Computed values

PET-MAD-S 1.6 (machine-learned potential) gives VMo3Te8 (Pm) (remark: doubtful: it includes the strain energy of another functional's geometry) an E_form of -0.31 eV per atom.
DFT (PBEsol) gives a sodium-on-strontium substitution in SrCaC2As4 (Pmmm) (site fraction 1/4) a density of states N(E) averaged over approximately EF ± 0.4 eV of 0.215 states/eV per atom.
DFT-LDA predicts that a two-dimensional structure of TiZrNTe2 (R3m) (N = 3 layers) has an energy of cleavage of 0.25 J/m^2.
DFT (PBEsol) predicts that a TiVGe4(110) slab (F222) (film thickness 4.2 Å) has a work function φ of 4.54 eV.
r2SCAN meta-GGA predicts that Pd2TeSe3 (P21) (remark: doubtful: it includes the strain energy of another functional's geometry) has an E_form of -0.27 eV per atom.
rev-vdW-DF2 gives WMo3O12 (Cm) an average layer spacing d_avg of 7.082 Å.
DFT (PBEsol) gives a cobalt-on-manganese substitution in LiMnO2 (lithium manganese(III) oxide) (P2/c) (site fraction 1/8) a length of lattice vector a of 2.777 Å, a b-axis lattice constant of 5.692 Å, a cell length c of 5.235 Å, an average distance from the dopant site to its 4 nearest neighbors of 1.912 Å and a volume change per atom of -2.200 %.
WC gives Ti4NbAl2C3 (R3m) (remark: doubtful: it includes the strain energy of another functional's geometry) an E_form of -0.79 eV per atom.
r2SCAN meta-GGA gives Sn2SiGeO8 (Pm) (remark: doubtful: it includes the strain energy of another functional's geometry) a mixing energy relative to SnSiO4 and SnGeO4 in the Pmn21 structure of 3.096 meV per atom.
DFT (PBE) predicts that HfTi6N7 (P-1) has a length of lattice vector a of 3.038 Å, a b-axis lattice constant of 6.813 Å and a cell length c of 7.449 Å.
MACE-MPA-0 (machine-learned potential) gives Al3InN4 (Pm-3m) an E_form of -0.65 eV per atom.
DFT (PBEsol) predicts that a neutral S interstitial in ZrSiS (P4/nmm) (under -2.4% of biaxial strain in the (001) plane, 24-atom cell) has a maximum host-atom displacement Δr_max of 1.703 Å.